Simulation summary

HfZrIn [P4/nmm, No. 129], (110)-plane biaxial strain: -1.2% by DFT-LDA → D(E) averaged from about 0.2 eV below to about 0.2 eV above EF 0.919 states/eV per atom
SrCu₂Sn [R-3m, No. 166] by HSE06 hybrid DFT → D(E) averaged from about 0.2 eV below to about 0.2 eV above EF 0.218 states/eV per atom, mean carrier speed at the Fermi energy 8.604 10⁵ m/s